First-principles data

Compound & Symmetry & Method & Mean atomic volume [Å3/atom] \\
\hline
orthorhombic AgPtTi$_{4}$ & #65 & PBEsol & 16.0 \\